First-principles data

Q: What does ωB97X give for Mg2Hg4SeS5 (Cm) (remark: doubtful: it includes the strain energy of another functional's geometry)?
A: The ΔE_mix vs. Cmc21 MgHg2S3 and Cmc21 MgHg2Se3 is 8.480 meV per atom.